First-principles data

compound & system & functional & remark & result \\
\hline
uptake of C6H4O2²⁻ by [Al(C6H4O2)2(H2O)2]⁻ in aqueous solution, yielding [Al(C6H4O2)3]³⁻ + 2 H2O & ligand, in any protonation state: catecholate & PBE0-D3(BJ)/SMD//B3LYP-D4 with no outer waters & the same calculation in ωB97M-V/SMD missed its lab check; the method's mean absolute error on like measurements is 10.0 log units & log10 of the binding constant at 25 °C 20.6 \\
NO2⁻ binding to [Ce(H2O)8]³⁺ in water (giving [Ce(NO2)(H2O)7]²⁺ + H2O) & ligand, in any protonation state: nitrite & ωB97M-V/SMD//B3LYP-D4 with no outer waters & this method missed its lab check; the method's mean absolute error on like measurements is 9.3 log units & log10 of the binding constant at 25 °C 6.2; standard Gibbs energy of reaction at 25 °C -35.5 kJ/mol \\
the aqueous equilibrium [Mn(C3H2O4)(H2O)4] + C3H2O4²⁻ ⇌ [Mn(C3H2O4)2(H2O)2]²⁻ + 2 H2O & ligand, in any protonation state: malonate & r2SCAN-D4/SMD//B3LYP-D4 with 12 explicit outer waters & the same calculation in ωB97M-V/SMD missed its lab check; the method's mean absolute error on like measurements is 2.9 log units & log10 of the binding constant at 25 °C 1.6 \\
reaction of [Ge(H2O)4]²⁺ with H2PO4⁻ in water to give [Ge(H2PO4)(H2O)2]⁺ and 2 H2O & ligand, in any protonation state: phosphate & ωB97M-V/SMD//B3LYP-D4 with 12 explicit outer waters & this method missed its lab check; the method's mean absolute error on like measurements is 2.5 log units & log10 of the binding constant at 25 °C 3.9; standard Gibbs energy of reaction at 25 °C -22.2 kJ/mol \\
conversion of [CeF2(H2O)7]²⁺ to [CeF3(H2O)5]⁺ in water by uptake of one F⁻ ion and loss of 2 H2O & - & r2SCAN-D4/SMD//B3LYP-D4 with no outer waters & the same calculation in ωB97M-V/SMD missed its lab check; the method's mean absolute error on like measurements is 10.1 log units & log10 of the binding constant at 25 °C 26.0 \\
reaction of [Co(C2H4NO2)(H2O)4]²⁺ with C2H4NO2⁻ in water to give [Co(C2H4NO2)2(H2O)2]⁺ and 2 H2O & ligand, in any protonation state: glycinate & ωB97M-V/SMD//B3LYP-D4 with 12 explicit outer waters plus a DLPNO-CCSD(T) correction found without them & the same calculation in ωB97M-V/SMD missed its lab check; the method's mean absolute error on like measurements is 2.3 log units & log10 of the binding constant at 25 °C 12.7 \\
aqueous equilibrium [Ce(H2O)9]⁴⁺ + Br⁻ ⇌ [CeBr(H2O)8]³⁺ + H2O & - & r2SCAN-D4/SMD//B3LYP-D4 with 12 explicit outer waters & the same calculation in ωB97M-V/SMD missed its lab check; the method's mean absolute error on like measurements is 2.9 log units & log10 of the binding constant at 25 °C -2.3 \\
the aqueous equilibrium [FeI(H2O)5]²⁺ + I⁻ ⇌ [FeI2(H2O)4]⁺ + H2O & - & PBE0-D3(BJ)/SMD//B3LYP-D4 with 12 explicit outer waters & the same calculation in ωB97M-V/SMD missed its lab check; the method's mean absolute error on like measurements is 3.3 log units & log10 of the binding constant at 25 °C -4.5 \\
the aqueous equilibrium [Pb(C2H7NO)(H2O)3]²⁺ + C2H7NO ⇌ [Pb(C2H7NO)2(H2O)2]²⁺ + H2O & ligand, in any protonation state: ethanolamine & PBE0-D3(BJ)/SMD//B3LYP-D4 with 12 explicit outer waters & the same calculation in ωB97M-V/SMD missed its lab check; the method's mean absolute error on like measurements is 3.3 log units; a structure keeps a stray imaginary mode & log10 of the binding constant at 25 °C 2.8 \\
the aqueous equilibrium [Rh(NH3)4(H2O)2]³⁺ + NH3 ⇌ [Rh(NH3)5(H2O)]³⁺ + H2O & - & DLPNO-CCSD(T)/CBS//B3LYP-D4 plus ωB97M-V/SMD solvation with no outer waters & the same calculation in ωB97M-V/SMD missed its lab check; the method's mean absolute error on like measurements is 9.5 log units & log10 of the binding constant at 25 °C 10.9 \\
binding of C2H7NO to [Co(C2H7NO)(H2O)4]³⁺ in water to give [Co(C2H7NO)2(H2O)2]³⁺ and 2 H2O & ligand, in any protonation state: ethanolamine & ωB97M-V/C-PCM//B3LYP-D4 with no outer waters & the same calculation in ωB97M-V/SMD missed its lab check & log10 of the binding constant at 25 °C 18.2 \\
equilibrium between [La(H2O)9]³⁺ + C10H12N2O8⁴⁻ and [La(C10H12N2O8)(H2O)3]⁻ + 6 H2O in water & ligand, in any protonation state: ethylenediaminetetraacetate & r2SCAN-D4/SMD//B3LYP-D4 with no outer waters & the same calculation in ωB97M-V/SMD missed its lab check; the method's mean absolute error on like measurements is 10.1 log units & log10 of the binding constant at 25 °C 35.7 \\
formation of [Mo(C2H4NO2)(H2O)4]²⁺ and 2 H2O from [Mo(H2O)6]³⁺ and C2H4NO2⁻ in aqueous solution & ligand, in any protonation state: glycinate & ωB97M-V/C-PCM//B3LYP-D4 with no outer waters & the same calculation in ωB97M-V/SMD missed its lab check & log10 of the binding constant at 25 °C 30.0 \\
the aqueous equilibrium [Au(HSO4)(OH)(H2O)2]⁺ + SO4²⁻ ⇌ [Au(SO4)2(H2O)2]⁻ + H2O & ligand, in any protonation state: sulfate & PBE0-D3(BJ)/SMD//B3LYP-D4 with no outer waters & the same calculation in ωB97M-V/SMD missed its lab check; the method's mean absolute error on like measurements is 10.0 log units & log10 of the binding constant at 25 °C 20.1 \\
the aqueous equilibrium [Fe(C2H3O2)2(H2O)4]⁺ + C2H3O2⁻ ⇌ [Fe(C2H3O2)3(H2O)3] + H2O & ligand, in any protonation state: acetate & LC-ωPBE-D3(BJ)/SMD//B3LYP-D4 with no outer waters & the same calculation in ωB97M-V/SMD missed its lab check; the method's mean absolute error on like measurements is 10.4 log units & log10 of the binding constant at 25 °C 9.8 \\
NO3⁻ binding to [Ce(H2O)8]³⁺ in water (giving [Ce(NO3)(H2O)7]²⁺ + H2O) & ligand, in any protonation state: nitrate & PBE0-D3(BJ)/SMD//B3LYP-D4 with 12 explicit outer waters & the same calculation in ωB97M-V/SMD missed its lab check; the method's mean absolute error on like measurements is 3.3 log units & log10 of the binding constant at 25 °C 3.8 \\
H2PO4⁻ binding to [V(H2O)6]³⁺ in water (giving [V(H2PO4)(H2O)5]²⁺ + H2O) & ligand, in any protonation state: phosphate & r2SCAN-D4/SMD//B3LYP-D4 with 12 explicit outer waters & the same calculation in ωB97M-V/SMD missed its lab check; the method's mean absolute error on like measurements is 2.9 log units & log10 of the binding constant at 25 °C 0.2 \\
formation of [Fe(C9H6NO)(H2O)4]²⁺ and 2 H2O from [Fe(H2O)6]³⁺ and C9H6NO⁻ in aqueous solution & ligand, in any protonation state: 8-hydroxyquinolinate & LC-ωPBE-D3(BJ)/SMD//B3LYP-D4 with no outer waters & the same calculation in ωB97M-V/SMD missed its lab check; the method's mean absolute error on like measurements is 10.4 log units; a ligand is largely a radical, so the oxidation state is only formal & log10 of the binding constant at 25 °C 34.0 \\
complexation equilibrium [Sn(CH3N5)(OH)(H2O)2]⁺ + CH2N5⁻ ⇄ [Sn(CH2N5)(CH3N5)(OH)] + 2 H2O in water & ligand, in any protonation state: 5-aminotetrazolate & ωB97M-V/SMD//B3LYP-D4 with 12 explicit outer waters plus a DLPNO-CCSD(T) correction found without them & the same calculation in ωB97M-V/SMD missed its lab check; the method's mean absolute error on like measurements is 2.3 log units & log10 of the binding constant at 25 °C 6.3 \\
solution equilibrium [Fe(H2O)6]^3+ + C6H6NO6^3- <=> [Fe(C6H6NO6)(H2O)2] + 4 H2O (water as solvent) & ligand, in any protonation state: nitrilotriacetate & PBE0-D3(BJ)/SMD//B3LYP-D4 with 12 explicit outer waters & the same calculation in ωB97M-V/SMD missed its lab check; the method's mean absolute error on like measurements is 3.3 log units & log10 of the binding constant at 25 °C 27.3 \\
the aqueous equilibrium [Zn(C2H8N2)2(H2O)2]²⁺ + C2H8N2 ⇌ [Zn(C2H8N2)3]²⁺ + 2 H2O & ligand, in any protonation state: ethylenediamine & ωB97M-V/SMD//B3LYP-D4 with no outer waters & this method missed its lab check; the method's mean absolute error on like measurements is 9.3 log units & log10 of the binding constant at 25 °C 7.7; standard Gibbs energy of reaction at 25 °C -43.9 kJ/mol \\